{"compound": "SnCd2HgSe4", "space_group": "I-4, no. 82", "method": "HSE06 hybrid DFT", "energy of mixing from SnHg3Se4 and SnCd3Se4 in the I-42m structure [meV/atom]": 2.044}